First-principles data

When an ordered monolayer of the aminosilane C15H35NSi (O-H* + R-SiMe2(NMe2) → O-SiMe2R* + HNMe2, R = undecyl) on α-quartz SiO$_{2}$(0001) slab with a geminal hydroxyl coverage of 9.7 OH/nm² (3.25 molecules/nm², 2 per cell) is calculated with rev-vdW-DF2 (remark: this kind of calculation missed its lab check), the z$_{max}$(molecules) − z$_{max}$(uncoated surface), excluding H atoms is 10.8 Å. When an ordered monolayer of the alcohol C8H18O (R-OH → RO* + H*, R = octyl, H* on a surface anion) on bare monoclinic HfO$_{2}$($\bar{1}$11) substrate (2.29 molecules/nm², 1 per cell) is calculated with rev-vdW-DF2 (remark: this kind of calculation missed its lab check), the z$_{max}$(molecules) − z$_{max}$(uncoated surface), excluding H atoms is 5.1 Å. We ran rev-vdW-DF2 on an ordered monolayer of the carboxylic acid C9H18O2 (R-COOH → RCOO* + ½ H2, R = octyl) on clean Cu(100) single-crystal surface (3.94 molecules/nm², 1 per cell) (remark: this kind of calculation missed its lab check) and found that its z$_{max}$(molecules) − z$_{max}$(uncoated surface), excluding H atoms is 9.0 Å. When an ordered monolayer of the thiol C4H10S (R-SH → RS* + ½ H2, R = butyl) on clean Ru(0001) single-crystal surface (5.29 molecules/nm², 1 per cell) is calculated with rev-vdW-DF2 (remark: this kind of calculation missed its lab check), the z$_{max}$(molecules) − z$_{max}$(uncoated surface), excluding H atoms is 7.1 Å. We ran rev-vdW-DF2 on an ordered monolayer of the thiol C18H38S (R-SH → RS* + H*, R = octadecyl, H* on a surface anion) on bare rutile SnO2(110) (2.33 molecules/nm², 1 per cell) (remark: this kind of calculation missed its lab check; sensitive to the slab's thickness) and found that its z$_{max}$(molecules) − z$_{max}$(uncoated surface), excluding H atoms is 10.5 Å. When an ordered monolayer of the carboxylic acid C3H6O2 (R-COOH → RCOO* + ½ H2, R = ethyl) on clean W(110) single-crystal surface (4.04 molecules/nm², 2 per cell) is calculated with rev-vdW-DF2 (remark: this kind of calculation missed its lab check), the z$_{max}$(molecules) − z$_{max}$(uncoated surface), excluding H atoms is 4.6 Å. We ran rev-vdW-DF2 on an ordered monolayer of the amine C8H19N (R-NH2 → RNH2*, R = octyl) on bare monoclinic ZrO$_{2}$($\bar{1}$11) substrate (4.51 molecules/nm², 2 per cell) (remark: this kind of calculation missed its lab check) and found that its z$_{max}$(molecules) − z$_{max}$(uncoated surface), excluding H atoms is 9.8 Å. When an ordered monolayer of the carboxylic acid C12H24O2 (R-COOH → RCOO* + H*, R = undecyl, H* on a surface anion) on clean (101) facet of anatase-phase TiO$_{2}$ (3.45 molecules/nm², 2 per cell) is calculated with rev-vdW-DF2 (remark: this kind of calculation missed its lab check), the z$_{max}$(molecules) − z$_{max}$(uncoated surface), excluding H atoms is 10.7 Å. When an ordered monolayer of the thiol C11H24OS (R-SH → RS* + H*, R = 11-hydroxyundecyl, H* on a surface anion) on clean (0001) facet of α-phase Al$_{2}$O$_{3}$ (5.11 molecules/nm², 1 per cell) is calculated with rev-vdW-DF2 (remark: this kind of calculation missed its lab check), the z$_{max}$(molecules) − z$_{max}$(uncoated surface), excluding H atoms is 15.8 Å. We ran rev-vdW-DF2 on an ordered monolayer of the sulfonic acid C18H38O3S (R-SO3H → RSO3* + ½ H2, R = octadecyl) on clean Mo(110) single-crystal surface (4.77 molecules/nm², 1 per cell) (remark: this kind of calculation missed its lab check) and found that its z$_{max}$(molecules) − z$_{max}$(uncoated surface), excluding H atoms is 22.1 Å. When an ordered monolayer of the thiol C11H24S (R-SH → RS* + ½ H2, R = undecyl) on clean Co(0001) single-crystal surface (5.44 molecules/nm², 2 per cell) is calculated with rev-vdW-DF2 (remark: this kind of calculation missed its lab check), the z$_{max}$(molecules) − z$_{max}$(uncoated surface), excluding H atoms is 14.7 Å. We ran rev-vdW-DF2 on an ordered monolayer of the phosphonic acid C10H6F17O3P (R-PO(OH)2 → RPO3* + H2, R = 1H,1H,2H,2H-perfluorodecyl) on unfunctionalized TiN(100) (2.8 molecules/nm², 1 per cell) (remark: this kind of calculation missed its lab check) and found that its z$_{max}$(molecules) − z$_{max}$(uncoated surface), excluding H atoms is 13.3 Å. We ran rev-vdW-DF2 on an ordered monolayer of the carboxylic acid C19H38O2 (R-COOH → RCOO* + H*, R = octadecyl, H* on a surface anion) on bare monoclinic WO$_{3}$(001) substrate (3.69 molecules/nm², 2 per cell) (remark: this kind of calculation missed its lab check; protons moved, so the layer isn't quite the equation's product) and found that its z$_{max}$(molecules) − z$_{max}$(uncoated surface), excluding H atoms is 16.0 Å. We ran rev-vdW-DF2 on an ordered monolayer of the carboxylic acid C19H38O2 (R-COOH → RCOO* + ½ H2, R = octadecyl) on clean Au(111) single-crystal surface (5.49 molecules/nm², 2 per cell) (remark: this kind of calculation missed its lab check; without the herringbone reconstruction) and found that its z$_{max}$(molecules) − z$_{max}$(uncoated surface), excluding H atoms is 23.1 Å. We ran rev-vdW-DF2 on an ordered monolayer of the thiol C2H6S (R-SH → RS* + ½ H2, R = ethyl) on clean Ag(111) single-crystal surface (4.63 molecules/nm², 1 per cell) (remark: this kind of calculation missed its lab check; without the metal adatoms that real thiolates bind) and found that its z$_{max}$(molecules) − z$_{max}$(uncoated surface), excluding H atoms is 4.1 Å. We ran rev-vdW-DF2 on an ordered monolayer of the phosphonic acid C11H25O3P (R-PO(OH)2 → RPO3H* + H*, R = undecyl, H* on a surface anion) on bare Cu2O(111) (3.23 molecules per nm², 1 per cell) (remark: this kind of calculation missed its lab check; a non-stoichiometric surface may be more stable; includes a rearrangement of the surface) and found that its z$_{max}$(molecules) − z$_{max}$(uncoated surface), excluding H atoms is 11.7 Å. We ran rev-vdW-DF2 on an ordered monolayer of the alkene C14H25F3 (Si-H* + R-CH=CH2 → Si-CH2CH2R*, R = 12,12,12-trifluorododecyl) on (100)-oriented silicon (2x1 reconstruction, each dimer atom passivated by one hydrogen atom) (3.38 molecules/nm², 2 per cell) (remark: this kind of calculation missed its lab check) and found that its z$_{max}$(molecules) − z$_{max}$(uncoated surface), excluding H atoms is 13.3 Å.